DFT results

tetragonal Ca3Ti2O7(100) surface (#139), terminated by Ca3Ti2O7 over Ca3Ti2O7; DFT (r2SCAN); filled surface states above valence top 0.46 eV; tensile surface stress averaged over directions 1.2 N/m
inverse trirutile Cr2WO6(110) surface, terminated by 3 O over Cr4W2O6; r2SCAN+U; filled surface states above valence top 1.13 eV; empty surface states below conduction bottom 0.17 eV; tensile surface stress averaged over directions 0.6 N/m
orthorhombic Sr2MnZrS5(010) surface (#36), terminated by half a layer of S over MnS; DFT (r2SCAN); filled surface states above valence top 0.81 eV; tensile surface stress averaged over directions 0.6 N/m
Y6TeO12 (R-3), (21-34) surface, ending in Y2O3 over Y2TeO6; DFT (r2SCAN); filled surface states above valence top 1.11 eV; empty surface states below conduction bottom 1.20 eV; tensile surface stress averaged over directions 0.6 N/m
β-CrAsO4(110) surface, terminated by O (out of 3 O) over 2 O (out of 3 O) and O; r2SCAN+U; filled surface states above valence top 0.13 eV; empty surface states below conduction bottom 0.41 eV; tensile surface stress averaged over directions 2.1 N/m
tetragonal CrGeWO6(110) surface (#102), terminated by 3 O over Cr2Ge2W2O6; r2SCAN+U; filled surface states above valence top 1.44 eV; tensile surface stress averaged over directions 1.7 N/m
delafossite LaCuO2(01-12) surface, terminated by O over LaCu; DFT (r2SCAN); filled surface states above valence top 0.34 eV; tensile surface stress averaged over directions 0.3 N/m
rhombohedral Y6ZrO12(10-11) surface (#148), terminated by O over O and Y; DFT (r2SCAN); filled surface states above valence top 0.11 eV; tensile surface stress averaged over directions -0.9 N/m
brannerite-type ZnV2O6(201) surface, terminated by O over O; DFT (r2SCAN); filled surface states above valence top 0.17 eV; tensile surface stress averaged over directions 0.8 N/m
triclinic Sr2V2O7(001) surface (#2), terminated by O over O and SrO; DFT (r2SCAN); filled surface states above valence top 0.33 eV; tensile surface stress averaged over directions 0.5 N/m
orthorhombic BaRh2Ge4S6(001) surface (#61), terminated by GeS over Ge; DFT (r2SCAN); filled surface states above valence top 0.57 eV; empty surface states below conduction bottom 0.44 eV; tensile surface stress averaged over directions 0.2 N/m
monoclinic (H3O)Al(H5O2)F5·2H2O(010) surface (#7), terminated by AlF4 over 6 H; r2SCAN+rVV10; filled surface states above valence top 0.10 eV; tensile surface stress averaged over directions 0.5 N/m